Computed values

With r²SCAN, we obtain for orthorhombic MgCdZn2S4 in Amm2, #38 a density of 3.783 g/cm3, an average distance from each atom to its closest neighbor of 2.383 Å, a cell parameter a of 3.928 Å, a cell parameter along the b axis of 7.852 Å, a cell parameter along the c axis of 11.26 Å and an average distance from the S site to its 4 nearest neighbors of 2.418 Å.